Crystal & Case & Functional & Remark & Bader charge of Hf (ground state) [e] & Bader charge of Hf (with the core hole, counting its charge) [e] \\
\hline
fluorinated (-111) surface of monoclinic HfO2 with 18.3 F atoms per nm² & surface Hf atom (bonded to 3 O and 4 F, and to O of the adsorbate; 2.1 Å below the adsorbate-free surface's top heavy atom) beside intact adsorbed MeOH, surface coverage 0.76 nm⁻² & r2SCAN on r2SCAN+rVV10 geometries & the surface is metastable, as it has a lower form; a bond of the surface opens & 2.73 & 2.90 \\